Computed values

β-Ga2O3 (C2/m), F on O's site next to Zn on Ga's site, charge +1, spin 1/2, on the Ga site with 4 O at a mean 1.84 Å and the O site with 3 Ga at a mean 1.91 Å, about C1 symmetry, nucleus: Zn with 3 O at 1.86 to 1.96 Å and 1 F at 2.02 Å, part of the defect, 1.96 Å from the atom with the most spin / HSE06 (remark: the isotropic part lacks core polarization) / isotropic hyperfine coupling constant of ⁶⁷Zn -11.6 MHz / ⁶⁷Zn dipolar hyperfine coupling T (A∥ = a_iso + 2T) -1.01 MHz
IGZO (P2/m), N_O-N_O associate, Ga and Zn ordered in rows, charge +2, spin 1, on the O site with 2 Ga and 2 Zn at a mean 1.99 Å and the O site with 3 In and 1 Zn at a mean 2.12 Å, about C1 symmetry, nucleus: Zn with 3 O at 1.96 to 2.00 Å and 1 N at 2.08 Å, 2.83 Å from the atom with the most spin / DD-PBE0 on HSE06 geometries (remark: the ground state is unsure; the isotropic part lacks core polarization) / isotropic hyperfine coupling constant of ⁶⁷Zn 28.9 MHz / ⁶⁷Zn dipolar hyperfine coupling T (A∥ = a_iso + 2T) 2.58 MHz
bixbyite In2O3 (Ia-3), N on O's site next to Zn on In's site, charge -1, spin 1/2, on the In site with 6 O at a mean 2.19 Å, about C1 symmetry, nucleus: Zn with 5 O at 2.01 to 2.22 Å, part of the defect, 2.63 Å from the atom with the most spin / DD-PBE0 on HSE06 geometries (remark: the isotropic part lacks core polarization) / isotropic hyperfine coupling constant of ⁶⁷Zn -13.0 MHz / ⁶⁷Zn dipolar hyperfine coupling T (A∥ = a_iso + 2T) 1.85 MHz
2H-aluminum nitride, Zn_Al-Ti_Al associate, charge -1, spin 1/2, about Cs symmetry, nucleus: Zn with 4 N at 2.00 to 2.05 Å, part of the defect, 2.95 Å from the atom with the most spin / DD-PBE0 on HSE06 geometries (remark: the isotropic part lacks core polarization) / isotropic hyperfine coupling constant of ⁶⁷Zn -0.61 MHz / ⁶⁷Zn dipolar hyperfine coupling T (A∥ = a_iso + 2T) -0.29 MHz
wurtzite zinc oxide, V_O-Ag_Zn associate, charge 0, spin 1/2, about Cs symmetry, nucleus: Zn with 3 O at 1.93 to 1.94 Å, 2.79 Å from the atom with the most spin / PBEsol on HSE06 geometries (remark: this charge is never the stable one; the isotropic part lacks core polarization) / isotropic hyperfine coupling constant of ⁶⁷Zn 38.9 MHz / ⁶⁷Zn dipolar hyperfine coupling T (A∥ = a_iso + 2T) 4.97 MHz
corundum (alumina), Zn_Al-C_Al associate, charge +1, spin 1/2, about C1 symmetry, nucleus: Zn with 5 O at 1.93 to 2.14 Å, part of the defect, 1.94 Å from the atom with the most spin / PBEsol on HSE06 geometries (remark: the isotropic part lacks core polarization) / isotropic hyperfine coupling constant of ⁶⁷Zn -19.9 MHz / ⁶⁷Zn dipolar hyperfine coupling T (A∥ = a_iso + 2T) 7.69 MHz
tetragonal germanium dioxide, Zn_Ge defect, charge +1, spin 3/2, about C2h symmetry, nucleus: Zn with 6 O at 1.95 to 2.06 Å, part of the defect, 2.06 Å from the atom with the most spin / PBEsol on HSE06 geometries (remark: another electronic state than HSE06's; not a gapped ground state in this method; the isotropic part lacks core polarization) / isotropic hyperfine coupling constant of ⁶⁷Zn -14.3 MHz / ⁶⁷Zn dipolar hyperfine coupling T (A∥ = a_iso + 2T) 0.53 MHz